{"compound": "Hf6CN2", "space_group": "No. 162", "system": "(10-10) plane strained biaxially by -1%", "method": "hybrid DFT (HSE06)", "atomic volume [Å³/atom]": 15.7}